Calculated properties

| crystal | symmetry | case | method | average volume per atom [Å3/atom] |
|---|---|---|---|---|
| TaSeS | R3m | ordered R3m structure with 40% unlike-atom pairs | r2SCAN+D3(BJ) | 20.7 |